DFT results

When the gas-phase dissociative ionization e⁻ + Se(NH2)(NHtBu) → Se(NH2) + NHtBu⁺ (rearranged) + 2 e⁻ is calculated with r²SCAN-D4//ωB97X-D3(BJ) (remark: not checked against measurements), the thermodynamic energy threshold E_thr at 0 K is 7.02 eV. We ran r²SCAN+rVV10 on the band of the Ru-C stretch of CH bonded to two C and Ru (mixed with the skeletal bend at C bonded to three C and Ru; skeletal bend at Ru bonded to five C and two O; one mode per cell) at the reacting site after the step O-H* + Ru(EtCp)(dmpd) → O-Ru(dmpd)* + EtCpH (dmpd = 2,4-dimethylpentadienyl) on α-cristobalite SiO2(101) with a single-silanol density of 4.9 nm⁻² (1.6 nm² per periodic cell) (remark: such values missed their lab check in r2SCAN+rVV10; the product may have lower forms) and found that its harm. freq. is 462 cm^-1 and its ω_harm (D in place of H) is 417 cm^-1. When amorphous ZrB2 with one added Li atom (optimized from starting points in the largest free-volume pockets, avg. over sites) is calculated with DFT (r2SCAN) (remark: a learned potential made the glass), the net atomic charge of Li at its resting site from Bader analysis is 0.80 e, the atomic volume of Li at its relaxed site from Bader analysis is 2.8 Å^3, the local moment on the Li atom at its resting site is 0 μ_B and the equilibrium distance between Li and the closest atom is 2.08 Å. When Hf(Y) in cubic Y2O3 in Ia-3 (Y site with 6 O ligands, mean bond length 2.28 Å, net spin moment 0 μB when the charge is +1 and 1 μB when it is 0, metastable geometry at charge +1) is calculated with hybrid DFT (HSE06) (remark: such values missed their lab check), the E_rel (q = +1, from the q = 0 geometry) is 1.33 eV, the S (q = +1, from the q = 0 geometry) is 35, the effective phonon energy at charge +1, +1/0 configuration coordinate is 33 meV and the effective phonon energy at charge 0, +1/0 configuration coordinate is 32 meV. When the gas-phase proton-transfer reaction Nb(NH2)2Cl3 + NH3 → Nb(NH2)3Cl2 + HCl is calculated with PW6B95-D3(BJ)//ωB97X-D3(BJ) (remark: the same calculation in ωB97M-V missed its lab check on activation energies; the saddle lies below the separated products), the H(TS) − H(separated reactants) at 298 K on the singlet (S = 0) surface is 35.0 kJ mol⁻¹. When an nitrogen vacancy with O added, close to the interface between SiO2 and Si3N4 (at a depth of 1.1 Å in amorphous SiO2 from interface 1) is calculated with TASK (remark: one site in one model; the same calculation in HSE06 missed its lab check), the +1/0 trap level above the valence band edge of amorphous Si3N4 is 2.06 eV and the 0/-1 trap level above the valence band edge of amorphous Si3N4 is 2.46 eV. When (0001) cleavage through a layer of substitutional Ga on Ru sites in Ru in P63/mmc (Γ_Ga = 3.95 nm⁻² (1 per 4 primitive 2D cells), cell charge q = 0, cleaved between atomic planes spaced by 2.13 Å) is calculated with PBEsol on rescaled r²SCAN geometries (remark: the same calculation in r2SCAN missed its lab check; may be of another magnetic state), the relaxed ΔW_sep per Ga atom (bulk-to-surface E_seg, negative if embrittling) is -1.40 eV and the relative shift of the relaxed separation work from the pure-crystal value is -14.6 %. We ran rev-vdW-DF2//r²SCAN+rVV10 on the reaction Sb(CH3)3(g) → Sb(CH3)2* + CH3* (dissociative adsorption; Sb(CH3)2 goes to the P atom and CH3 to the In atom) at two top atoms that face each other across a trough (bare In and bare P) on clean (110) InP (A_cell = 1.47 nm²) (remark: r2SCAN+rVV10 missed its lab check on barriers) and found that its E_a (from the adsorbed state) is 1.06 eV, its barrier height measured from the separated reactants is 0.07 eV and its reverse barrier is 0.68 eV. We ran r²SCAN molecular dynamics on the O PKA in HfO2 (monoclinic P2_1/c baddeleyite structure with a < b < c and β = 99°, CN = 4 (Hf), 192-atom cell, 0 K, knock-on direction [1 0.58 -0.25], 31° off aiming at a bonded neighbour, line of flight 1.0 Å from the O atom 2.8 Å in front) and found that its maximum excursion d_max of the primary knock-on atom (PKA) following a recoil of 11.9 eV is 1.38 Å, its maximum excursion d_max of the primary knock-on atom (PKA) following a recoil of 17.2 eV is 1.75 Å, its maximum excursion d_max of the primary knock-on atom (PKA) following a recoil of 20.6 eV is 2.06 Å, its maximum excursion d_max of the primary knock-on atom (PKA) following a recoil of 24.8 eV is 4.27 Å, its maximum excursion d_max of the primary knock-on atom (PKA) following a recoil of 29.7 eV is 4.67 Å and its maximum excursion d_max of the primary knock-on atom (PKA) following a recoil of 32.6 eV is 4.55 Å. We ran HISS on an O vacancy near the a-SiO2/monolayer-MoS2 interface (8.0 Å into the amorphous SiO2 from interface 1, total charge 0, reaction: Si-Si + H2 → Si-H + H-Si) (remark: one path at one site in one model; may include a change elsewhere in the stack; not checked against measurements) and found that its E_TS − E_IS is 2.24 eV, its reverse barrier is 3.46 eV and its ΔE = E_final − E_initial is -1.22 eV. When the reaction Sn-O + H2 → Sn-H + H-O of one molecule with one Sn-O bond in vitreous SnO2 (for cleavage of one 1.93 Å bond chosen for its low transition- and final-state energies, with attack on Sn bound to 5 O and the leaving O bridging 2 Sn at 128°) is calculated with PBE0-D3(BJ) on r²SCAN+rVV10 geometries (remark: a learned potential made the glass; reducing the cations instead may be far more favourable; the attacked bond doesn't fully break), the calculated transition-state band gap at Γ is 2.84 eV and the calculated Γ-point electronic gap of the cell in the reaction's final state is 2.88 eV. We ran RPBE//rev-vdW-DF2 on Si3H8* → SiH3SiHSiH3* + H* on Ru/Si-terminated RuSi(110) (CsCl-type) with 12.3 O per nm² already adsorbed (slab cell with a surface area of 0.97 nm²) (remark: the layer has a lower arrangement that the search missed; the barrier may be too high, as the path starts above the reactants' lowest state; the surface itself rearranges; counts from the reactant's rearranged layer; the top may be too high, as its layer is in a higher form than the reactant's; the search may have missed a lower arrangement of the layer; may include a further rebuilding of the surface; a lower path, on which other bonds change too, may exist; the clean surface was searched harder than the layer; it binds differently on the clean surface) and found that its transition-state destabilisation relative to the clean surface, both energies referenced to the gas (positive = less stable) is 3.04 eV.